Computed values

Nb2TiVS2O6 [Amm2] by r2SCAN meta-GGA -> formation energy -2.35 eV per atom
Ba2CuAg3O4 [C2/m] by DFT (PBEsol) -> formation energy -1.21 eV per atom
Mg2Y3Au2AgIn [Amm2] by optPBE-vdW (remark: doubtful: it includes the strain energy of another functional's geometry) -> formation energy -0.63 eV per atom
Hf2ZrTiN4 [P3m1] by SOGGA (remark: doubtful: it includes the strain energy of another functional's geometry) -> formation energy -1.88 eV per atom
BeHg3S4 [P-43m] by MACE-MPA-0 (machine-learned potential) -> formation energy -0.32 eV per atom
Na2HgSnSe4 [I-4] by DFT (PBEsol) -> formation energy -0.60 eV per atom
VIn4 [Im-3m] by MACE-MPA-0 (machine-learned potential) -> formation energy 0.11 eV per atom
Y2Sc3In2N7 [I4mm] by DFT (PBEsol) -> formation energy -1.34 eV per atom
Co4Pd3 [Immm] by PET-OMat-S (machine-learned potential) -> formation energy 0.03 eV per atom
GaAl3BAs5 [R3m] by MS-PBEl (remark: doubtful: it includes the strain energy of another functional's geometry) -> formation energy -0.29 eV per atom
LaNiGe2 [Cmcm] by r2SCAN meta-GGA -> formation energy -0.81 eV per atom
Ta5S8 [C2/m] by PET-OMat-S (machine-learned potential) -> formation energy -1.00 eV per atom
Y8ON5 [Cmmm] by TM (remark: doubtful: it includes the strain energy of another functional's geometry) -> formation energy -1.72 eV per atom
InAlTe2 [R3m] by DFT-LDA (remark: doubtful: it includes the strain energy of another functional's geometry) -> formation energy -0.28 eV per atom
Ga4Se4TeS [Pmm2] by HSE06 hybrid DFT -> formation energy -0.66 eV per atom
Sc4Hf5ZrCo4 [P1] by HSE06 hybrid DFT (remark: doubtful: it includes the strain energy of another functional's geometry) -> formation energy -0.06 eV per atom